First-principles data

SrPtH2 (R-3m); WC; calculated band gap 1.17 eV
In2GaAl3P6 (P3m1); HSE06; calculated band gap 2.01 eV
Ti4ZrN4 (I4/m), on the lattice of Hf4ZrN4; PBEsol; calculated band gap 0.00 eV
RbHS (I4/m); LDA; calculated band gap 3.30 eV
CuSnAsSe (R3m); PBEsol; calculated band gap 0.00 eV
Heusler MnCo2Si (Fm-3m), -0.5% biaxial strain in the (001) plane; PBEsol+SOC; calculated band gap 0.00 eV [experiment: unstrained MnCo2Si (full-Heusler, Fm-3m): band gap = 0 eV (metallic, no gap)]
LaFeGe3 (I4mm), -0.75% biaxial strain in the (001) plane; HSE06; calculated band gap 0.00 eV
B2AsSb (R3m), -3% uniaxial strain along [1-100]; GW (G0W0@HSE06); calculated band gap 0.88 eV
CuInSiS4 (I-4); HSE12s; calculated band gap 2.90 eV
anatase (TiO2), +1% biaxial strain in the (100) plane; HSE06; calculated band gap 3.64 eV [experiment: unstrained TiO2 (anatase, I41/amd): band gap = 3.3 eV (298 K, stated as direct)]
Pb3SeTe2 (C2/c); HSE06; calculated band gap 1.01 eV
tetragonal KN3 (I4/mcm), -1% uniaxial strain along [100]; GW (G0W0@HSE06); calculated band gap 7.60 eV